{"formula": "H2* → 2 H* over dmpd-covered Ru(10-15) at a dmpd density of 1.8 nm⁻²", "case": "1.69 nm² cell, dmpd: 2,4-dimethylpentadienyl", "xc": "rev-vdW-DF2", "remark": "not checked against measurements; an adsorbed state may be short-lived; it may split as it lands", "ΔrE for separately adsorbed species [eV]": -0.75}
{"formula": "GeO2 (amorphous)", "case": "reaction Ge-O + CH3OH → Ge-OCH3 + H-O of one molecule with one Ge-O bond, for one representative 1.74 Å Ge–O bond, attacked Ge coordinated by 4 O, leaving O by 2 Ge, Ge–O–Ge angle 126°", "xc": "PBE0-D3(BJ) on r²SCAN+rVV10 geometries", "remark": "the same calculation in r2SCAN+rVV10 missed its lab check on reaction energies; a learned potential made the glass", "reaction energy ΔE referenced to the isolated molecule and the bare glass, negative if favorable [eV]": 0.52}
{"formula": "amorphous silicon oxycarbide with 9% C and no H (modelled as Si42C10O64)", "case": "reaction Si-C + HBr → Si-Br + H-C of one molecule with one Si-C bond, lowest found in a search over such bonds", "xc": "rev-vdW-DF2 on r²SCAN+rVV10 geometries", "remark": "the same calculation in r2SCAN+rVV10 missed its lab check on reaction energies; the glass is a bond-switching model", "reaction energy ΔE referenced to the isolated molecule and the bare glass, negative if favorable [eV]": -2.11}
{"formula": "stepped Si(001)-(2×1) with rebonded SB steps, H-terminated except at the reaction site", "case": "reaction SiH2CH3* + H* → SiH2* + CH4(g) (elimination from an adsorbed fragment; the group's CH3 leaves with the other site's H) at two neighbouring rebonded atoms at a step's foot (Si-SiH2CH3 and Si-H), 4.73 nm² simulation cell", "xc": "HSE06-D3(BJ)//r²SCAN+rVV10", "remark": "not checked against measurements; other bonds change too; the path's product lies well above the lowest", "reaction energy with products at infinite separation [eV]": 1.19, "ΔE(ads. products), pre-desorption reaction energy [eV]": 1.00, "desorption energy of the volatile product [eV]": 0.19}
{"formula": "diamond(100)-(2×1):H, one H per dimer carbon atom", "case": "etch step (*C)CH3 → *CH + CH2(g) (CH2 leaving; once the site has reacted with 2 H2), lateral cell size: 1.01 nm²", "xc": "r²SCAN+rVV10", "remark": "this method missed its lab check on desorption; may include the relief of strain in an etched pit", "reaction energy ΔE with the products at infinite separation [eV]": 2.35}
{"formula": "reaction Ni(acac)* + H* → Ni* + Hacac* on Al-terminated Ni2Al3(10-11)", "case": "Hacac: acetylacetone (enol), acac: acetylacetonate", "xc": "r²SCAN+rVV10//rev-vdW-DF2", "remark": "this method puts whole depositions too far uphill", "ΔrE for separately adsorbed species [eV]": 0.93}
{"formula": "CH2CHO + O → CH2CO + OH reaction with all species adsorbed on Pt(111)", "xc": "r²SCAN+rVV10//rev-vdW-DF2", "remark": "not checked against measurements", "ΔrE for separately adsorbed species [eV]": -0.59}
{"formula": "the reaction HfH(cyclo[CCHCHCHCH])Cl* → Hf(cyclo[CCHCHCHCH])Cl* + H* on Hf/N-terminated HfN(100)", "xc": "r²SCAN+rVV10//rev-vdW-DF2", "remark": "this method puts whole depositions too far uphill", "ΔrE for separately adsorbed species [eV]": 0.63}
{"formula": "bond scission of adsorbed CH3OH that gives CH2OH* and H* on iridium (100)", "xc": "optB88-vdW//rev-vdW-DF2", "remark": "not checked against measurements", "ΔrE for separately adsorbed species [eV]": -0.41}
{"formula": "bond scission of adsorbed AlHCl2 that gives AlCl2* and H* on cobalt (0001)", "xc": "r²SCAN+rVV10//rev-vdW-DF2", "remark": "this method puts whole depositions too far uphill; a bond is so stretched that an adsorbate may be little more than its pieces", "ΔrE for separately adsorbed species [eV]": -0.53}
{"formula": "dissociation of adsorbed SiF3CH3 into adsorbed SiF2CH3 and F on the Co/Si-terminated CoSi2(110) surface", "xc": "rev-vdW-DF2", "remark": "not checked against measurements", "ΔrE for separately adsorbed species [eV]": -0.15}
{"formula": "the reaction Al(CH3CH(CH2)CH3)(acac)* → Al(acac)* + CH3CH(CH2)CH3* on Al/Ru-terminated RuAl(110)", "case": "acac: acetylacetonate", "xc": "optB88-vdW//rev-vdW-DF2", "remark": "this method puts whole depositions too far uphill", "ΔrE for separately adsorbed species [eV]": 0.26}
{"formula": "GeSe (amorphous)", "case": "reaction Ge-Se + H2O → Ge-OH + H-Se of one molecule with one Ge-Se bond, at one 2.47 Å bond picked as typical, with the attacked Ge bonded to 2 Se and 2 Ge, and the leaving Se to 3 Ge at angles of 111° and 116° to the bond", "xc": "PBE0-D3(BJ) on r²SCAN+rVV10 geometries", "remark": "the same calculation in r2SCAN+rVV10 missed its lab check on reaction energies; a learned potential made the glass", "reaction energy ΔE referenced to the isolated molecule and the bare glass, negative if favorable [eV]": 1.12}
{"formula": "clean GaN(000-1)-2×2 with Ga adatoms", "case": "reaction Si2H6(g) → SiH3* + SiH3* (dissociative adsorption; SiH3 goes to the Ga adatom and SiH3 to the N rest atom) at an adatom and the nearest rest atom (bare Ga and bare N), 1.05 nm² cell", "xc": "rev-vdW-DF2//r²SCAN+rVV10", "remark": "not checked against measurements", "energy of the product at the best site found, relative to the separated reactants [eV]": -3.30}
{"formula": "NiCl2(ad) → NiCl(ad) + Cl(ad) on Al/Ni-terminated NiAl(110) precovered with CH3CH(CH2)CH3 at 3.2 × 10¹⁴ cm⁻²", "case": "periodic surface cell of 0.94 square nanometres", "xc": "RPBE//rev-vdW-DF2", "remark": "this method puts whole depositions too far uphill; it may split as it lands", "ΔrE for separately adsorbed species [eV]": -0.41}
{"formula": "SrTiO3(001) (tetragonal phase, TiO2 termination, no adsorbates)", "case": "etch step *TiCl + HCl(g) → *TiCl-Cl + H (on 1 O) (HCl splitting its H-Cl bond; once the site has reacted with 1 HCl), in-plane supercell area: 1.21 nm2", "xc": "HSE06-D3(BJ)//r²SCAN+rVV10", "remark": "not checked against measurements; other bonds change too; the product isn't quite the equation's", "reaction energy referenced to the separated reactants [eV]": -1.75}
{"formula": "a-Si3N4 surface at coverages of 4.3 nm⁻² for NH2 and 4.3 nm⁻² for NH", "case": "etch step (*N)2(*NH)Si(NH2) + HF(g) + HF(g) → (*N)2(*NH)SiF + HF(g) + NH3(g) (HF replacing NH2, with a second HF as the proton's relay), Si center with Si-N distances of 1.71, 1.71, 1.81 and 1.85 Å before reaction, 1.71 Å bond cleaved, 1.16 nm² simulation cell", "xc": "HSE06-D3(BJ)//r²SCAN+rVV10", "remark": "not checked against measurements; its edge-sharing tetrahedra may be unusually reactive; one patch of a glass that a learned potential made; one site of one small amorphous model; the surface is metastable, as it has a lower form", "ΔE (separated reactants → separated products) [eV]": -0.89}
{"formula": "4H-polytype SiC, (0001) surface with bilayer steps, remaining dangling bonds terminated by H", "case": "reaction CH3* + H* → CH4(g) (recombinative desorption) at an atom of a step's edge and a top atom bonded to it (C-CH3 and Si-H), 2.62 nm² simulation cell", "xc": "r²SCAN+rVV10", "remark": "not checked against measurements", "reaction energy with products at infinite separation [eV]": 1.80}
{"formula": "the reaction Si3H8* → SiH3SiH2* + SiH3* on Co/Si-terminated CoSi(100) precovered with 13.7 Si per nm²", "case": "1.17 nm² cell", "xc": "r²SCAN+rVV10//rev-vdW-DF2", "remark": "not checked against measurements; the slab's lower magnetic state isn't used", "ΔrE for separately adsorbed species [eV]": -1.28}
{"formula": "Ge(110) with a full layer of F, one on each top Ge atom", "case": "etch step (*Ge)(*GeF)GeF2 + Br(g) → (*Ge)GeBrF2 + *GeF• (Br• breaking the Ge-Ge chain bond; once the site has reacted with 1 F2), in-plane supercell area: 1.36 nm2", "xc": "r²SCAN+rVV10", "remark": "not checked against measurements; without the halogen atom's spin-orbit coupling", "reaction energy referenced to the separated reactants [eV]": -1.53}
{"formula": "bond scission of adsorbed Ni(C2H5)Cl that gives Ni(C2H4)Cl* and H* on nickel (111)", "xc": "rev-vdW-DF2", "remark": "this method puts whole depositions too far uphill", "ΔrE for separately adsorbed species [eV]": -0.39}
{"formula": "elementary step CH3OH* → CH3O* + H* on I-covered Mo(321) with 6.3 preadsorbed I atoms per nm²", "case": "periodic surface cell of 1.11 square nanometres", "xc": "rev-vdW-DF2", "remark": "not checked against measurements", "ΔrE for separately adsorbed species [eV]": -1.24}
{"formula": "splitting of surface-bound CH2C(CH2)NH2 into surface-bound CH2C(CH2)NH and one hydrogen adatom on the nickel/silicon-terminated (010) face of NiSi (b the shortest axis, c the longest)", "xc": "rev-vdW-DF2", "remark": "not checked against measurements", "ΔrE for separately adsorbed species [eV]": -0.31}
{"formula": "dissociation of SiCl3* into SiCl2* and Cl* on the Si-terminated HfSi(210) surface (lattice parameters b < c < a)", "xc": "optB88-vdW//rev-vdW-DF2", "remark": "not checked against measurements", "ΔrE for separately adsorbed species [eV]": -0.35}
{"formula": "H-elimination step cyclo[CH2CH2CH2CH2CH]* → cyclo[CH2CH2CH2CHCH]* + H* on an Rh(100) slab", "xc": "optB88-vdW//rev-vdW-DF2", "remark": "not checked against measurements", "ΔrE for separately adsorbed species [eV]": -0.39}
{"formula": "reaction MoH2Cp2* + H* → MoHCp2* + H2* on Si-terminated Mo5Si3(110)", "xc": "rev-vdW-DF2", "remark": "this method puts whole depositions too far uphill", "ΔrE for separately adsorbed species [eV]": 0.18}
{"formula": "NH3* + Cl* → NH2* + HCl* reaction on the θ phase of CuAl2, (101) surface, Al/Cu-terminated", "xc": "optB88-vdW//rev-vdW-DF2", "remark": "not checked against measurements", "ΔrE for separately adsorbed species [eV]": 1.18}
{"formula": "LaF3(0001)", "case": "ligand transfer F* + BCl3 → Cl* + BFCl2, which hands Cl to a top La atom (originally bonded to 9 F; already with 2 Cl in place of as many F), in-plane supercell area: 1.33 nm2", "xc": "ωB97M-V//r²SCAN+rVV10", "remark": "not checked against measurements; other bonds change too", "E(separated products) − E(most strongly bound state found) [eV]": 1.25}
{"formula": "reaction AlH3(N(CH3)3)* → AlH2(N(CH3)3)* + H* on Al-terminated D023-ZrAl3(110)", "xc": "optB88-vdW//rev-vdW-DF2", "remark": "this method puts whole depositions too far uphill", "ΔrE for separately adsorbed species [eV]": -0.06}
{"formula": "pristine InP(110) surface", "case": "etch step *PH2 + *PH → *P + PH3(g) (PH3 forming from PH2 and a neighbouring PH; once the site has reacted with 3 HBr), in-plane supercell area: 1.47 nm2", "xc": "ωB97M-V//r²SCAN+rVV10", "remark": "not checked against measurements; the initial surface may have a lower form; the reference surface relaxed to a lower form", "reaction energy with the adsorbed products as the final state [eV]": 0.74}
{"formula": "amorphous GeS2", "case": "reaction Ge-S + H2 → Ge-H + H-S of one molecule with one Ge-S bond, at one 2.25 Å bond picked for a low transition state, with the attacked Ge bonded to 4 S, and the leaving S to 2 Ge at an angle of 104° to the bond", "xc": "r²SCAN on r²SCAN+rVV10 geometries", "remark": "the same calculation in r2SCAN+rVV10 missed its lab check on reaction energies; a learned potential made the glass; other bonds change too; includes a lasting rearrangement of the glass", "reaction energy ΔE referenced to the isolated molecule and the bare glass, negative if favorable [eV]": -0.04}
{"formula": "HfSiO4 (amorphous)", "case": "reaction Si-O + H2S → Si-SH + H-O of one molecule with one Si-O bond, local geometry of one site selected for a low transition state: Si–O 1.6 Å, Si–O–Si 130°, 4 O nearest neighbours at the attacked Si, 2 Si at the leaving O", "xc": "r²SCAN on r²SCAN+rVV10 geometries", "remark": "the same calculation in r2SCAN+rVV10 missed its lab check on reaction energies; a learned potential made the glass; the search is unsure in glasses with a metal; the molecule splits at another bond first; the attacked bond doesn't fully break", "reaction energy ΔE referenced to the isolated molecule and the bare glass, negative if favorable [eV]": 0.15}